Simulation summary

Ca2Pd2P (space group C2/c) by DFT (r2SCAN) => occupation n_4d per Pd atom 9.5, band center ε_4d − E$_{F}$ of occupied Pd states -3.10 eV, occupation n_3p per P atom 4.3, band center ε_3p − E$_{F}$ of occupied P states -3.35 eV
La2In8Al (space group P4/mmm) by DFT (r2SCAN) => occupation n_5p per In atom 1.8, band center ε_5p − E$_{F}$ of occupied In states -2.86 eV, occupation n_3p per Al atom 2.1, band center ε_3p − E$_{F}$ of occupied Al states -4.21 eV
Cs$_{2}$BaTlSb$_{2}$ (space group Pmc2$_{1}$, #26) by r²SCAN+rVV10 => occupation n_6p per Tl atom 1.9, occupation n_5s per Sb atom 1.7, band center ε_5s − E$_{F}$ of occupied Sb states -8.64 eV, occupation n_5p per Sb atom 4.3, band center ε_5p − E$_{F}$ of occupied Sb states -1.70 eV
C16H17IN2O3 (space group P-1) by r²SCAN+rVV10 => occupation n_2p per C atom 2.7, centroid of the occupied C 2p PDOS (E$_{VBM}$ = 0) -4.73 eV, occupation n_1s per H atom 0.7, centroid of the occupied H 1s PDOS (E$_{VBM}$ = 0) -5.34 eV, occupation n_2p per O atom 4.7, centroid of the occupied O 2p PDOS (E$_{VBM}$ = 0) -3.53 eV
Ba$_{3}$AlP$_{3}$ (space group Cmce, #64) by r²SCAN+rVV10 => occupation n_5p per Ba atom 6.0, centroid of the occupied Ba 5p PDOS (E$_{VBM}$ = 0) -13.12 eV, occupation n_3p per Al atom 2.0, occupation n_3p per P atom 4.7, centroid of the occupied P 3p PDOS (E$_{VBM}$ = 0) -1.41 eV
Sr$_{2}$In$_{3}$Ga$_{5}$ (space group P$\bar{4}$m2, #115) by DFT (r2SCAN) => occupation n_5s per In atom 1.1, band center ε_5s − E$_{F}$ of occupied In states -6.14 eV, occupation n_5p per In atom 2.3, band center ε_5p − E$_{F}$ of occupied In states -3.24 eV, occupation n_4s per Ga atom 1.1, band center ε_4s − E$_{F}$ of occupied Ga states -6.42 eV
lead metavanadate (PbV$_{2}$O$_{6}$) (space group C2/m, #12) by r²SCAN+rVV10 => occupation n_2p per O atom 4.8, centroid of the occupied O 2p PDOS (E$_{VBM}$ = 0) -2.70 eV
Sr$_{2}$ScSbO$_{6}$ (space group P2$_{1}$/c, #14) by DFT (r2SCAN) => occupation n_2p per O atom 5.2, centroid of the occupied O 2p PDOS (E$_{VBM}$ = 0) -1.77 eV
Ba$_{2}$IrAgN (space group P4/mmm, #123) by r²SCAN+rVV10 => occupation n_2p per N atom 4.2, band center ε_2p − E$_{F}$ of occupied N states -4.75 eV
Sc4Cu2AgAl (space group R-3m) by DFT (r2SCAN) => occupation n_3d per Sc atom 1.9, band center ε_3d − E$_{F}$ of occupied Sc states -1.77 eV, occupation n_3d per Cu atom 9.7, band center ε_3d − E$_{F}$ of occupied Cu states -3.18 eV, occupation n_4d per Ag atom 9.7, band center ε_4d − E$_{F}$ of occupied Ag states -5.67 eV
PtSiP (space group Pbca) by DFT (r2SCAN) => occupation n_5d per Pt atom 8.8, centroid of the occupied Pt 5d PDOS (E$_{VBM}$ = 0) -4.81 eV, occupation n_3p per Si atom 2.6, centroid of the occupied Si 3p PDOS (E$_{VBM}$ = 0) -4.50 eV, occupation n_3p per P atom 3.6, centroid of the occupied P 3p PDOS (E$_{VBM}$ = 0) -4.04 eV
V$_{2}$RhIr (space group Amm2, #38) by DFT (r2SCAN) => occupation n_3d per V atom 3.9, band center ε_3d − E$_{F}$ of occupied V states -2.16 eV, occupation n_4d per Rh atom 8.2, band center ε_4d − E$_{F}$ of occupied Rh states -3.36 eV, occupation n_5d per Ir atom 7.9, band center ε_5d − E$_{F}$ of occupied Ir states -3.72 eV
ZnTiSiO$_{5}$ (space group Cc, #9) by DFT (r2SCAN) => occupation n_2p per O atom 5.1, centroid of the occupied O 2p PDOS (E$_{VBM}$ = 0) -2.56 eV
MgIn(BO$_{3}$)$_{2}$ (space group R$\bar{3}$, #148) by DFT (r2SCAN) => occupation n_2p per O atom 4.9, band center ε_2p − E$_{F}$ of occupied O states -2.71 eV
ZrRhGe (space group P$\bar{6}$2m, #189) by DFT (r2SCAN) => occupation n_4d per Zr atom 3.0, band center ε_4d − E$_{F}$ of occupied Zr states -2.65 eV, occupation n_4d per Rh atom 8.3, band center ε_4d − E$_{F}$ of occupied Rh states -3.02 eV, occupation n_4s per Ge atom 1.3, band center ε_4s − E$_{F}$ of occupied Ge states -9.66 eV
CaCuGa (space group Imm2, #44) by DFT (r2SCAN) => occupation n_3d per Cu atom 9.8, band center ε_3d − E$_{F}$ of occupied Cu states -3.05 eV, occupation n_4s per Ga atom 1.5, band center ε_4s − E$_{F}$ of occupied Ga states -6.16 eV, occupation n_4p per Ga atom 3.0, band center ε_4p − E$_{F}$ of occupied Ga states -2.03 eV
Y$_{2}$PdAu$_{8}$ (space group Immm, #71) by DFT (r2SCAN) => occupation n_4d per Y atom 2.2, band center ε_4d − E$_{F}$ of occupied Y states -3.27 eV, occupation n_4d per Pd atom 9.4, band center ε_4d − E$_{F}$ of occupied Pd states -2.38 eV, occupation n_5d per Au atom 9.7, band center ε_5d − E$_{F}$ of occupied Au states -4.49 eV
ErFe6Ga6 (space group Immm) by DFT (r2SCAN) => occupation n_4p per Ga atom 2.3, band center ε_4p − E$_{F}$ of occupied Ga states -3.53 eV
Ta$_{3}$NbGe$_{2}$C$_{2}$ (space group P3m1, #156) by DFT (r2SCAN) => occupation n_5d per Ta atom 3.9, band center ε_5d − E$_{F}$ of occupied Ta states -3.74 eV, occupation n_4d per Nb atom 4.2, band center ε_4d − E$_{F}$ of occupied Nb states -3.45 eV, occupation n_4s per Ge atom 1.4, band center ε_4s − E$_{F}$ of occupied Ge states -9.24 eV
SrRhO$_{2}$ (space group Cmcm, #63) by DFT (r2SCAN) => occupation n_4d per Rh atom 7.7, band center ε_4d − E$_{F}$ of occupied Rh states -2.60 eV, occupation n_2p per O atom 5.0, band center ε_2p − E$_{F}$ of occupied O states -4.16 eV
Pd$_{4}$Pt$_{4}$Sb (space group I4/mmm, #139) by DFT (r2SCAN) => occupation n_4d per Pd atom 9.3, band center ε_4d − E$_{F}$ of occupied Pd states -2.84 eV, occupation n_5d per Pt atom 9.0, band center ε_5d − E$_{F}$ of occupied Pt states -3.11 eV, occupation n_5s per Sb atom 1.5, band center ε_5s − E$_{F}$ of occupied Sb states -10.44 eV
Rb$_{2}$Mo(IO$_{3}$)$_{6}$ (space group R$\bar{3}$, #148) by DFT (r2SCAN) => occupation n_4p per Rb atom 6.0, centroid of the occupied Rb 4p PDOS (E$_{VBM}$ = 0) -9.92 eV, occupation n_4d per Mo atom 3.7, centroid of the occupied Mo 4d PDOS (E$_{VBM}$ = 0) -3.74 eV, occupation n_5p per I atom 2.1, centroid of the occupied I 5p PDOS (E$_{VBM}$ = 0) -6.67 eV
Sr$_{2}$Mg$_{4}$Sn$_{3}$Ge (space group P$\bar{4}$m2, #115) by DFT (r2SCAN) => occupation n_4p per Ge atom 3.5, band center ε_4p − E$_{F}$ of occupied Ge states -2.30 eV
Sr$_{3}$Pt$_{8}$Bi (space group R3m, #160) by DFT (r2SCAN) => occupation n_5d per Pt atom 9.1, band center ε_5d − E$_{F}$ of occupied Pt states -3.11 eV, occupation n_6s per Bi atom 1.9, band center ε_6s − E$_{F}$ of occupied Bi states -11.27 eV, occupation n_6p per Bi atom 3.2, band center ε_6p − E$_{F}$ of occupied Bi states -3.76 eV